First-principles data

Within DFT-r2SCAN, CaMn3C4 (P-43m) is found to have a mean atomic volume of 12.7 Å^3/atom.

monoclinic PtBrCl (P2₁) was studied in r2SCAN+rVV10, where its mean atomic volume equals 23.8 Å^3/atom.